DFT results

Task: estimate the DD-PBE0 on HSE06 geometries result for interstitial N in monoclinic ZrO2 (space group P21/c) (charge +2, spin 1/2, about C1 symmetry, nucleus: Zr with 7 O at 2.03 to 2.28 Å, 2.96 Å from the atom with the most spin).
Answer: quadrupole interaction constant eQV_zz/h for zirconium-91 -28.1 MHz and N↑ − N↓ in the atom's Voronoi cell 0.008 electrons